Simulation summary

Calculations on CaRhBN [P4/nmm, tetragonal] with DFT-r2SCAN yield a daylight transmission at 10 nm thickness of 38 %.

With r2SCAN+rVV10, we obtain for BaAgSe2 [P4/mmm, tetragonal] a daylight transmission at 10 nm thickness of 76 %.

With DFT-r2SCAN, we obtain for SrPtN [P42/mmc, tetragonal] a daylight transmission at 10 nm thickness of 63 %.

Calculations on Sr3Pd2Si4 [C2/m, monoclinic] with DFT-r2SCAN yield a daylight transmission at 10 nm thickness of 41 %.

Calculations on Sr2SnAs2 [P4/mbm, tetragonal] with r2SCAN+rVV10 yield a daylight transmission at 10 nm thickness of 44 %.

With r2SCAN+rVV10, we obtain for SrCuBiAs [P4/nmm] a daylight transmission at 10 nm thickness of 58 %.

With DFT-r2SCAN, we obtain for Ca2CuAu3 [Fmmm, orthorhombic] a daylight transmission at 10 nm thickness of 42 %.

With DFT-r2SCAN, we obtain for CaPdCuAl [R3m, rhombohedral] a daylight transmission at 10 nm thickness of 54 %.